First-principles data

Ti5Si2Te2 [Cmce]; r²SCAN; ΔHf -0.78 eV/atom
Al6Sr2O11 [Pnnm]; r2SCAN shifted to the HSE06 gap; refractive index for 589 nm light polarised parallel to the a-axis 1.68; real part of the refractive index for E ∥ b at 589 nm 1.69; refractive index nc at 589 nm 1.68